Simulation summary

[LAK on r²SCAN geometries] β-phase Ga₂O₃ (C2/m) at a doping level of 1.6×10²¹ cm⁻³ (Mn substituting for 4.17% of the Ga atoms), uncharged dopants in a regular array, each next to 6 oxygen atoms, r2SCAN lattice as before doping, mirror-only site symmetry, SOC ignored (remark: not checked against measurements; another form is close in energy, and other methods may prefer it): Mn character of the CBM = 1.1 %, exchange splitting of the conduction band minimum (minority minus majority spin) = 0.014 eV